ωB97M-V//ωB97X-D3(BJ) gives the gas-phase dissociative ionization e⁻ + Cu(acac)(C2Me2) → Cu(C2Me2) + acac⁺ (rearranged) + 2 e⁻ (C2Me2: 2-butyne, acac: acetylacetonato) (remark: not checked against measurements) a thermochemical threshold energy at 0 K of 12.82 eV.
CCSD(T)//ωB97X-D3(BJ) gives the gas-phase dissociative ionization e⁻ + MnCp(NH2) → MnCp + NH2⁺ + 2 e⁻ (remark: not checked against measurements) a thermochemical threshold energy at 0 K of 14.43 eV.
ωB97M-V//ωB97X-D3(BJ) predicts that the gas-phase dissociative electron attachment e⁻ + BMe3(PMe3) → BMe2(PMe3) + CH3⁻ (remark: not checked against measurements) has a thermochemical threshold energy at 0 K of 3.63 eV.
ωB97M-V//ωB97X-D3(BJ) predicts that the gas-phase ionizing electron–SeCl(NiPr2) collision yielding SeCl + NiPr2⁺ + 2e (fragment ion rearranged) (remark: not checked against measurements) has a thermochemical threshold energy at 0 K of 6.88 eV.
PBE0-D3(BJ)//ωB97X-D3(BJ) predicts that the gas-phase dissociative ionization e⁻ + NbF5(OMe2) → NbF4(OMe2) + F⁺ + 2 e⁻ (remark: not checked against measurements) has a thermochemical threshold energy at 0 K of 22.69 eV.
r²SCAN-D4//ωB97X-D3(BJ) predicts that the gas-phase dissociative ionization WOCl4(py) + e⁻ → WOCl4⁺ + C5H5N + 2 e⁻ (py: pyridine) (remark: not checked against measurements) has a thermochemical threshold energy at 0 K of 11.19 eV.
CCSD(T)//ωB97X-D3(BJ) gives the gas-phase dissociative ionization e⁻ + SnH3(NEt2) → SnH2(NEt2)⁺ + H + 2 e⁻ (remark: not checked against measurements) a thermochemical threshold energy at 0 K of 9.46 eV.
ωB97M-V//ωB97X-D3(BJ) predicts that the Mn(NH2)(CO)2⁻ + CO channel of dissociative attachment to Mn(NH2)(CO)3 in the gas phase (remark: not checked against measurements; unsure, as CCSD(T) disagrees; the double hybrid and the other functionals disagree; a ground state's spin is unsure; spin-contaminated) has a thermochemical threshold energy at 0 K of -0.29 eV.